First-principles data

| crystal | space group | functional | ρλ product along the least favorable axis [×10⁻¹⁶ Ω m²] |
|---|---|---|---|
| PdTeS | P3m1, No. 156 | r2SCAN+rVV10 | 18.5 |
| Nb4AgGaC2 | P-6m2 | r2SCAN | 64.4 |
| SrCaSnN | Cmcm, No. 63 | r2SCAN | 719 |
| Sc6Ge2SiSe3 | C2/m, No. 12 | r2SCAN | 55.3 |